DFT results

| formula | symmetry | case | functional | remark | result |
|---|---|---|---|---|---|
| Ru | P63/mmc | vacant ruthenium site at a basal (0001) fault of type I2 | RPBE on r2SCAN geometries | not checked against measurements; the reference site may not be converged | ΔE_seg (site adjacent to the fault plane, nearest position, negative = segregation favored) -0.224 eV |
| Ir | Fm-3m | substitutional Au on the Ir site at the (111) intrinsic stacking fault | PBEsol on r2SCAN geometries | not checked against measurements | ΔE_seg (site adjacent to the fault plane, nearest position, negative = segregation favored) -0.144 eV |
| InN | P63mc | Sb substituting for N at the I2 intrinsic stacking fault on (0001), defect charge of 0 | HSE06 on r2SCAN geometries | not checked against measurements | ΔE_seg (site adjacent to the fault plane, nearest position, negative = segregation favored) -0.222 eV |
| AlRh | Pm-3m | Zr_Rh at the (110) APB, displacement vector 1/2[1-11], after lateral displacement from the ideal structure | RPBE on r2SCAN geometries | not checked against measurements | ΔE_seg (site adjacent to the fault plane, nearest position, negative = segregation favored) -1.205 eV |
| Br substituting for one Si atom at a depth of 2.6 Å in Si-terminated RhSi(011) (MnP structure) | - | c > a > b cell setting | rev-vdW-DF2 | this method missed its lab check on pure metals; reference state: a whole plane shifted sideways, so it may depend on the slab's size | solute segregation energy (zero at the corresponding site 4.2 Å deep, negative where this site is more stable) 0.59 eV |
| SiC | F-43m | Bi on Si's site at the coherent twin boundary on (111), a rotation twin, charge +1 | HSE06 on r2SCAN geometries | not checked against measurements | dopant segregation energy at the site closest to the fault plane, taken from the side of the polar fault with the lower dopant energy, negative values meaning segregation is favored 0.066 eV; minimum segregation energy over sites near the planar fault, for the side of the polar fault on which the defect has the lower energy, negative if bound to the fault -0.003 eV |
| Br in place of one Si atom in the top plane of the Co/Si-terminated CoSi(100) surface | - | Br relaxes off the site | RPBE on rescaled rev-vdW-DF2 geometries | the same calculation in rev-vdW-DF2 missed its lab check on pure metals | solute segregation energy (zero at the corresponding site 4.4 Å deep, negative where this site is more stable) -5.19 eV |
| ZnTe | F-43m | substitutional P on the Te site at the (111) intrinsic stacking fault, defect charge of -1 | HSE06 on r2SCAN geometries | not checked against measurements | dopant segregation energy at the site closest to the fault plane, taken from the side of the polar fault with the lower dopant energy, negative values meaning segregation is favored 0.042 eV; minimum segregation energy over sites near the planar fault, for the side of the polar fault on which the defect has the lower energy, negative if bound to the fault 0.025 eV |